We ran DFT (r2SCAN) on CuMn2Se4 (C2/m) and found that its DOS within ~0.2 eV of E$_{F}$ is 0.378 states/eV per atom, its spin polarization ratio near the Fermi energy is 92.48 % and its maximum site-projected spin moment is 3.886 μB.
We ran DFT-LDA on CdB$_{2}$O$_{3}$F$_{2}$ (#157) and found that its harmonic mean of the directional hole effective masses is 1.874 m_0.